Within PET-OMat-S (machine-learned potential), Mn6 Mo2 Si3 W1 (No. 12) is found to have an E$_{form}$ of -0.26 eV/atom.
Within r2SCAN+D3(BJ)-ATM, IrO3 (R-3c) is found to have an E$_{form}$ of -0.62 eV/atom.
Co3 Cu1 Ni4 (No. 10) was studied in PBEsol, where its E$_{form}$ equals 0.04 eV/atom.
In experiments on K2GeF6 (P-3m1), the formation enthalpy is -2603 kJ/mol, or -2.998 eV/atom (298 K). Within SevenNet-l3i5 (machine-learned potential), cubic potassium hexafluorogermanate is found to have an E$_{form}$ of -2.80 eV/atom.